tetragonal yttrium niobate (I4₁/a) by mBJ -> computed band gap Eg 4.6 eV; vs expt.: YNbO4 (C2/c): optical gap 4.4 eV (luminescence excitation spectrum)
SnHgCu₂Se₃Te (Cm), (010) in-plane biaxial strain of -1.5% by HISS+SOC (remark: doubtful) -> computed band gap Eg 0.5 eV
Sn₂Ni₃Cu₃ (Fmmm), (100) in-plane biaxial strain of +1.5% by HISS+SOC (remark: doubtful: it relaxed to a cell whose proportions differ from the given one's by over 8%) -> computed band gap Eg 0.0 eV
MgLi2SnS4 (I-42m) by r2SCAN meta-GGA -> computed band gap Eg 2.7 eV
LiSc2BiO6 (R3), at 8 GPa by r2SCAN meta-GGA -> computed band gap Eg 2.7 eV
CdHf₅ (P4/mmm), +2% [100] uniaxial strain by r2SCAN meta-GGA -> computed band gap Eg 0.0 eV
GaYF₆ (R-3) by DFT-LDA -> computed band gap Eg 6.6 eV
TiWNbC₃ (P3m1) by HISS+SOC -> computed band gap Eg 0.0 eV
CsKRb2Mg4Sb4 (I4mm) by r2SCAN+D3(BJ)-ATM+SOC -> computed band gap Eg 1.3 eV
SrRa₄O₅ (I4/m) by HSE06 hybrid DFT -> computed band gap Eg 3.3 eV
Zn₄HgSSe₄ (R3m), (10-10) in-plane biaxial strain of -1% by HSE06 hybrid DFT -> computed band gap Eg 1.2 eV
strontium metavanadate (C2/m), at the lattice parameters of CaV₂O₆ by DFT (PBEsol) -> computed band gap Eg 2.9 eV
GeSi7 (Cmm2), on the lattice of SnSi7 by r2SCAN meta-GGA -> computed band gap Eg 0.2 eV
Mg₃Te₂Se (Immm) by r2SCAN50 -> computed band gap Eg 3.3 eV
Au₄Nb₃TaLa₂ (C222) by HSEsol+SOC -> computed band gap Eg 0.0 eV
VWSe₃Te (P3m1), at the lattice parameters of WMoSe₃Te by rVV10 -> computed band gap Eg 0.0 eV